Simulation summary

## In3Al5N8 [Cm], Pb substituting for Al (site 4 of 5), 1 in 10
PBEsol results
remark: doubtful
total spin magnetic moment of the cell: 0.107 Bohr magnetons
largest single-site spin moment (m_max): 0.021 Bohr magnetons

## Ag2CdGeS4 [I-42m, #121], Mn incorporated on the Ag sublattice (Mn(Ag)), 1 in 8
r2SCAN results
remark: doubtful: the moment doesn't fit the electron count, so bands are partly filled on this k-mesh
total spin magnetic moment of the cell: 4.569 Bohr magnetons
largest single-site spin moment (m_max): 4.284 Bohr magnetons

## cadmium hexafluorozirconate [Fm-3m, #225], neutral F self-interstitial (F(i)), 32-atom cell
r2SCAN+D3(BJ) results
total spin magnetic moment of the cell: 1 Bohr magnetons
largest single-site spin moment (m_max): 0.855 Bohr magnetons

## CaMn2As2 [P-3m1, #164], Se incorporated on the As sublattice (Se(As)), 1 in 12
r2SCAN+rVV10 results
remark: doubtful
total spin magnetic moment of the cell: 0.298 Bohr magnetons
largest single-site spin moment (m_max): 4.220 Bohr magnetons

## Na4MgSi2Se6 [C2, #5], In incorporated on the Si sublattice (In(Si)), 1 in 4
HLE16 results
total spin magnetic moment of the cell: 0.997 Bohr magnetons
largest single-site spin moment (m_max): 0.128 Bohr magnetons

## Mg3Cd4S4Se3 [P1], Bi substituting for S (next to 1 Cd and 3 Mg), 1 in 8
TASK results
total spin magnetic moment of the cell: 0.992 Bohr magnetons
largest single-site spin moment (m_max): 0.389 Bohr magnetons

## cadmium iodide, neutral Cd vacancy (V(Cd)) in a sheet, 36-atom cell
r2SCAN+rVV10 results
total spin magnetic moment of the cell: 1.988 Bohr magnetons
largest single-site spin moment (m_max): 0.170 Bohr magnetons

## WMo3Se8 [P-6m2], Cl substituting for Se (site 2 of 4), 12.5% Cl
r2SCAN+D3(BJ) results
total spin magnetic moment of the cell: 1 Bohr magnetons
largest single-site spin moment (m_max): 0.863 Bohr magnetons